{"compound": "*RhCl(CO)2 → *Rh(CO)2 + *Cl on Rh(111) predosed with aluminum to 11.9 atoms nm⁻²", "system": "slab cell with a surface area of 1.01 nm²", "method": "harmonic transition-state theory on r2SCAN+rVV10//rev-vdW-DF2", "remark": "the same calculation in rev-vdW-DF2 missed its lab check on clean surfaces' barriers; a bond is so stretched that an adsorbate may be little more than its pieces; an adsorbed state may be short-lived; it may split as it lands; the search may have missed a lower arrangement of the layer; the slab's lower magnetic state isn't used; may be too fast, as any rise to the separated fragments isn't counted", "log10 of the rate constant of the forward reaction in s⁻¹ at 200 °C": 12.1, "log10 of the rate constant of the forward reaction in s⁻¹ at 300 °C": 12.2, "log10 of the rate constant of the forward reaction in s⁻¹ at 400 °C": 12.3}
{"compound": "CHCCHCHCHC* dissociation to CCHCHCHCC* + H* on the RuAl(110) surface exposing both Al and Ru", "method": "harmonic transition-state theory on RPBE//rev-vdW-DF2", "log10 of the rate constant of the forward reaction in s⁻¹ at 200 °C": 6.5, "log10 of the rate constant of the forward reaction in s⁻¹ at 300 °C": 7.8, "log10 of the rate constant of the forward reaction in s⁻¹ at 400 °C": 8.7, "log10 of the reverse rate coefficient in s⁻¹ per surface site at 300 °C, for unit coverages of the reacting species": 7.1}
{"compound": "NH3(ads) → NH2(ads) + H(ads) on Me-amd-precovered (3.1 nm⁻²) Ru(0001)", "system": "1.59 nm² cell, Me-amd: N,N'-dimethylacetamidinate", "method": "harmonic transition-state theory on optB88-vdW//rev-vdW-DF2", "remark": "the same calculation in rev-vdW-DF2 missed its lab check on clean surfaces' barriers", "log10 of the rate constant of the forward reaction in s⁻¹ at 200 °C": 2.7, "log10 of the rate constant of the forward reaction in s⁻¹ at 300 °C": 4.6, "log10 of the rate constant of the forward reaction in s⁻¹ at 400 °C": 5.9, "log10 of the reverse rate coefficient in s⁻¹ per surface site at 300 °C, for unit coverages of the reacting species": -0.7, "log10(reaction probability per collision from the gas) at 300 °C, site blocking by the layer ignored": -8.0}
{"compound": "AlH3Cl* → AlH2Cl* + H* on θ-CuAl2(101) (Al/Cu-terminated)", "method": "harmonic transition-state theory on RPBE//rev-vdW-DF2", "log10 of the rate constant of the forward reaction in s⁻¹ at 200 °C": 9.9, "log10 of the rate constant of the forward reaction in s⁻¹ at 300 °C": 10.4, "log10 of the rate constant of the forward reaction in s⁻¹ at 400 °C": 10.8, "log10 of the reverse rate coefficient in s⁻¹ per surface site at 300 °C, for unit coverages of the reacting species": 5.8}
{"compound": "Mo(acac)3* → Mo(acac)2* + acac* on B-precovered Mo(110) (24.0 B/nm²)", "system": "1.75 nm² cell, acac: acetylacetonate", "method": "harmonic transition-state theory on r2SCAN+rVV10//rev-vdW-DF2", "remark": "the same calculation in rev-vdW-DF2 missed its lab check on clean surfaces' barriers; the search may have missed a lower arrangement of the layer; DFT didn't follow the whole path; may be too fast, as any rise to the separated fragments isn't counted", "log10 of the rate constant of the forward reaction in s⁻¹ at 200 °C": 12.0, "log10 of the rate constant of the forward reaction in s⁻¹ at 300 °C": 12.6, "log10 of the rate constant of the forward reaction in s⁻¹ at 400 °C": 13.1, "reactive sticking coefficient at 300 °C (log10)": 0.0}
{"compound": "HCOOH* dissociation to CHOH* + O* on PF3/Ir(111) with 2.9 PF3 species/nm²", "system": "slab cell with a surface area of 1.03 nm²", "method": "harmonic transition-state theory on rev-vdW-DF2", "remark": "this method missed its lab check on clean surfaces' barriers", "log10 of the rate constant of the forward reaction in s⁻¹ at 200 °C": 1.8, "log10 of the rate constant of the forward reaction in s⁻¹ at 300 °C": 3.6, "log10 of the rate constant of the forward reaction in s⁻¹ at 400 °C": 4.9, "log10 of the reverse rate coefficient in s⁻¹ per surface site at 300 °C, for unit coverages of the reacting species": 5.8}
{"compound": "splitting of chemisorbed CH3NH into adsorbed CH2NH and a hydrogen adatom on Al-terminated NiAl(100)", "method": "harmonic transition-state theory on rev-vdW-DF2", "remark": "this method missed its lab check on barriers; the barrier may be too low, as DFT didn't follow the whole path", "log10 of the rate constant of the forward reaction in s⁻¹ at 200 °C": 1.9, "log10 of the rate constant of the forward reaction in s⁻¹ at 300 °C": 3.9, "log10 of the rate constant of the forward reaction in s⁻¹ at 400 °C": 5.2, "log10 of the reverse rate coefficient in s⁻¹ per surface site at 300 °C, for unit coverages of the reacting species": 1.6}
{"compound": "reaction AlH(iPr-amd)* → AlH* + iPr-amd* on Al/Cu-terminated η2-CuAl(001) (axes b < c < a)", "system": "iPr-amd: N,N'-diisopropylacetamidinate", "method": "harmonic transition-state theory on optB88-vdW//rev-vdW-DF2", "remark": "the same calculation in rev-vdW-DF2 missed its lab check on barriers; the barrier may be far too high, as the path may not begin at the reactant's lowest pose", "log10 of the rate constant of the forward reaction in s⁻¹ at 200 °C": 3.3, "log10 of the rate constant of the forward reaction in s⁻¹ at 300 °C": 5.2, "log10 of the rate constant of the forward reaction in s⁻¹ at 400 °C": 6.6, "log10 of the reverse rate coefficient in s⁻¹ per surface site at 300 °C, for unit coverages of the reacting species": 4.8}
{"compound": "reaction Ni(cyclo[C(CHCH3)CHCHCHCH])(EtCp)* → Ni(EtCp)* + cyclo[C(CHCH3)CHCHCHCH]* on Ni-terminated δ-Ni2Si(100) (axes b < a < c)", "method": "harmonic transition-state theory on rev-vdW-DF2", "remark": "this method missed its lab check on barriers; an adsorbate's ring lies on the surface, and has nearly left its metal; the saddle has no imaginary mode on a rigid slab; the barrier may be too low, as DFT didn't follow the whole path", "log10 of the rate constant of the forward reaction in s⁻¹ at 200 °C": 7.1, "log10 of the rate constant of the forward reaction in s⁻¹ at 300 °C": 8.1, "log10 of the rate constant of the forward reaction in s⁻¹ at 400 °C": 8.8}
{"compound": "the reaction CH3CH(CH3)NCHCH3* → CH3CH(CH3)NCCH3* + H* on Ni/Si-terminated NiSi(010) (axes b < a < c)", "method": "harmonic transition-state theory on RPBE//rev-vdW-DF2", "log10 of the rate constant of the forward reaction in s⁻¹ at 200 °C": 6.4, "log10 of the rate constant of the forward reaction in s⁻¹ at 300 °C": 7.7, "log10 of the rate constant of the forward reaction in s⁻¹ at 400 °C": 8.5, "log10 of the reverse rate coefficient in s⁻¹ per surface site at 300 °C, for unit coverages of the reacting species": 6.1, "reactive sticking coefficient at 300 °C (log10)": -5.0}
{"compound": "elementary step SiI2OH* → SiI2* + OH* over Mo/Si-terminated MoSi2(110) (tetragonal phase)", "method": "harmonic transition-state theory on rev-vdW-DF2", "remark": "this method missed its lab check on barriers", "log10 of the rate constant of the forward reaction in s⁻¹ at 200 °C": 0.8, "log10 of the rate constant of the forward reaction in s⁻¹ at 300 °C": 2.7, "log10 of the rate constant of the forward reaction in s⁻¹ at 400 °C": 4.0, "log10 of the reverse rate coefficient in s⁻¹ per surface site at 300 °C, for unit coverages of the reacting species": 8.0}
{"compound": "the reaction SiI4* → SiI3* + I* on Co/Si-terminated CoSi2(110)", "method": "harmonic transition-state theory on optB88-vdW//rev-vdW-DF2", "remark": "the same calculation in rev-vdW-DF2 missed its lab check on barriers", "log10 of the rate constant of the forward reaction in s⁻¹ at 200 °C": 12.1, "log10 of the rate constant of the forward reaction in s⁻¹ at 300 °C": 12.2, "log10 of the rate constant of the forward reaction in s⁻¹ at 400 °C": 12.3, "log10 of the reverse rate coefficient in s⁻¹ per surface site at 300 °C, for unit coverages of the reacting species": -0.1, "reactive sticking coefficient at 300 °C (log10)": 0.0}
{"compound": "surface reaction Zr(CH3)2* → Zr(CH3)* + CH3* over Al-terminated D0_23-ZrAl3(110)", "method": "harmonic transition-state theory on RPBE//rev-vdW-DF2", "remark": "the saddle has no imaginary mode on a rigid slab", "log10 of the rate constant of the forward reaction in s⁻¹ at 200 °C": 6.1, "log10 of the rate constant of the forward reaction in s⁻¹ at 300 °C": 7.6, "log10 of the rate constant of the forward reaction in s⁻¹ at 400 °C": 8.7, "log10 of the reverse rate coefficient in s⁻¹ per surface site at 300 °C, for unit coverages of the reacting species": 6.7}